Q: What does r2SCAN+D4 give for La2CuBiS5 in Ima2?
A: The mean electron mass is 0.62 electron masses.

Q: What does HSE06+D3(BJ) give for rhombohedral Al$_{2}$Br$_{6}$Ra in R3?
A: The mean electron mass is 1.64 electron masses.